- Ba1 Co1 H8 Mg2 (Pmmm): r2SCAN+rVV10 net magnetization 0.0 μB/atom